DFT results

When monoclinic MgSnO₂ (P2₁/m) (-0.5% uniaxial strain parallel to [010]) is calculated with GGA-PBEsol, the CBM effective mass is 0.64 m₀. We ran GGA-PBEsol on rhombohedral Hf₃Si₃N₈ (R3) and found that its CBM effective mass is 0.96 m₀. We ran GGA-PBEsol on TiSiC2 (P63mc) and found that its CBM effective mass is 0.64 m₀. We ran rVV10 on GeSc2Te4 (R-3m) and found that its CBM effective mass is 1.26 m₀.